compound; case; functional; remark; ¹¹⁵In NMR quadrupolar coupling parameter C_Q [MHz]
InGaZnO4 in the amorphous phase; In atom (bonded to 5 O at 2.08 to 2.21 Å), quenched sample no. 7, free of defects; LAK on r²SCAN geometries; "such values missed their lab check, which had only other elements; a learned potential made the glass"; 285